HSE06 gives antiperovskite FeCo3N (uniaxial strain ∥ [110]: +1.2%) a density of states within about 0.2 eV of the Fermi level of 0.088 states/eV per atom, a spin polarisation near the Fermi level of -26.95 % and a largest spin moment on one atom of 3.408 μB.
WC gives tetragonal ZrRh6Ga (space group P4/mmm) a density of states within about 0.2 eV of the Fermi level of 0.826 states/eV per atom.
r²SCAN predicts that rhombohedral Au2SnSb2 (space group R-3m) ((0001)-plane biaxial strain: +1.5%) has a density of states within about 0.2 eV of the Fermi level of 0.447 states/eV per atom, an energy relative to the unstrained cell of 2.427 meV/atom and a mean in-plane stress, positive in tension of 1.044 GPa.
TASK predicts that tetragonal IrAl8 (space group I4/mmm) ((110)-plane biaxial strain: -1.5%) has a density of states within about 0.2 eV of the Fermi level of 0.374 states/eV per atom.
WC gives CsGaCl3 (space group Pm-3m) (started as P1) a density of states within about 0.2 eV of the Fermi level of 0.178 states/eV per atom and an energy relative to the Pm-3m structure of 0.00 meV/atom.
PBEsol predicts that monoclinic Ba2LaRhO6 (space group C2/m) has a density of states within about 0.2 eV of the Fermi level of 0.397 states/eV per atom, a spin polarisation near the Fermi level of -90.17 % and a largest spin moment on one atom of 1.087 μB.
TM predicts that tetragonal CaAg2Ge2 (space group I4/mmm) has a density of states within about 0.2 eV of the Fermi level of 0.294 states/eV per atom.
r²SCAN gives epsilon-TaN (space group P-62m) (uniaxial strain ∥ [1-100]: +1%) (remark: doubtful: the average over energy may be far from the value at the Fermi level itself, and can even change the other way) a density of states within about 0.2 eV of the Fermi level of 0.088 states/eV per atom.
TM gives Ti2Co6B (space group Fm-3m) a density of states within about 0.2 eV of the Fermi level of 0.337 states/eV per atom, a spin polarisation near the Fermi level of -65.20 % and a largest spin moment on one atom of 0.631 μB.
PBEsol predicts that rhombohedral CoNiGe2Si2 (space group R3m) ((0001)-plane biaxial strain: +1%) has a density of states within about 0.2 eV of the Fermi level of 0.237 states/eV per atom, an energy relative to the unstrained cell of 2.268 meV/atom and a mean in-plane stress, positive in tension of 2.613 GPa.
r2SCAN+rVV10 gives rhombohedral W2CoNiSi2 (space group R-3m) (at the lattice parameters of Ta2CoNiSi2) a density of states within about 0.2 eV of the Fermi level of 0.958 states/eV per atom.
PBEsol gives monoclinic Y2Ru2Ga3 (space group C2/m) a density of states within about 0.2 eV of the Fermi level of 0.481 states/eV per atom.
LDA+SOC predicts that NpPt2Ge2 (space group I4/mmm) (remark: not the ground state) has a density of states within about 0.2 eV of the Fermi level of 1.795 states/eV per atom, a largest spin moment on one atom of 3.119 μB and a largest orbital moment on one atom, in size of 3.275 μB.
LDA gives a sheet of WMo2ReS8 (+2% uniaxial strain along a shortest lattice vector, other dimensions held) a density of states within about 0.2 eV of the Fermi level of 0.302 states/eV per atom.
HSE06 predicts that monoclinic TiW2NiSi4 (space group Pm) (uniaxial strain ∥ [010]: -1.2%) has a density of states within about 0.2 eV of the Fermi level of 0.483 states/eV per atom.
BLYP predicts that cubic CuAuAgIn (space group F-43m) (at the lattice parameters of PdAuAgIn) has a density of states within about 0.2 eV of the Fermi level of 0.308 states/eV per atom and a mean Fermi velocity of 11.78 10⁵ m/s.